Calculated properties

## gaseous Fe(cod)⁻, quartet, anion of: (1,5-cyclooctadiene)iron
B2GP-PLYP-D3(BJ)//ωB97X-D3(BJ) results
remark: the doublet is spin-contaminated, so the true gap may differ much; a ground state's spin is unsure; more diffuse functions might bind the anion more
E_el(doublet) − E_el(quartet): 0.09 eV